Calculated properties

Task: estimate the HSE result for the O interstitial near the SiO2/4H-SiC(11-20) interface (1.7 Å deep in a-SiO2 from interface 1, 1 O + 1 Si bonded in charge state 0, 2 Si bonded in charge state -2) (remark: one site in one model; its rebonding leaves an atom further out short of a bond; its depth differs with its charge; this method missed its lab check).
Answer: effective correlation energy U (charge -1) 1.16 eV